Simulation summary

## triclinic Sr2InReN4 (space group P-1, #2)
HSE06 results
calculated smallest direct gap: 2.39 eV
calculated band gap with SOC: 2.08 eV
calculated Eg^dir (with SOC): 2.37 eV